{"formula": "4H-SiC", "case": "Ru-for-Si substitution, at the h site of Si, total magnetic moment 1 μ_B for q = +1 and 0 μ_B for q = 0", "xc": "DD-r2SCAN + one-dimensional multiphonon theory with HSE06 coupling", "remark": "such values missed their lab check badly, and real capture can be far faster", "hole capture cross-section σp at 300 K via direct multiphonon emission, defect charge q = 0 before capture [cm²]": 9.8e-20}
{"formula": "gallium nitride GaN", "case": "As-for-N substitution complexed with the N self-interstitial, net spin moment: 0 μB for charge +3, 1 μB for charge +2", "xc": "HSE06 + one-dimensional multiphonon theory", "remark": "it has rearranged away from the named sites; one charge is never the lowest (negative U); one vibration describes it poorly; from an extrapolated curve; near or past the s-wave limit, so it only shows fast capture; such values missed their lab check badly, and real capture can be far faster", "σn(T = 300 K) for direct multiphonon capture of an electron at a defect of charge +3 [cm²]": 5.5e-13, "σn(T = 150 K) for direct multiphonon capture of an electron at a defect of charge +3 [cm²]": 1.2e-12, "σn(T = 450 K) for direct multiphonon capture of an electron at a defect of charge +3 [cm²]": 3.4e-13, "Cn (300 K, direct multiphonon capture, defect charge q = +3 before capture) [cm³/s]": 1.4e-05, "activation energy of the electron capture cross-section near 300 K, charge state +3 [eV]": -0.03}
{"formula": "ordered Hf0.5Zr0.5O2", "sg": "Pc, No. 7", "case": "Si-for-Hf substitution complexed with an O vacancy, O site, 2 Hf + 2 Zr neighbours at a mean 2.19 Å, net moment 1 μB at charge +1 and 0 μB at charge 0, metastable form at charge 0", "xc": "r2SCAN + one-dimensional multiphonon theory with HSE06 coupling", "remark": "one charge is never the lowest (negative U); other routes probably dominate; such values missed their lab check badly, and real capture can be far faster", "σn(T = 300 K) for direct multiphonon capture of an electron at a defect of charge +1 [cm²]": 1.5e-14}
{"formula": "monoclinic HfO2", "case": "Fe in an interstitial position, net spin moment: 2 μB for charge 0, 1 μB for charge -1", "xc": "HISS + one-dimensional multiphonon theory with HSE06 coupling", "remark": "such values missed their lab check badly, and real capture can be far faster", "σn(T = 300 K) for direct multiphonon capture of an electron at a defect of charge 0 [cm²]": 2e-16}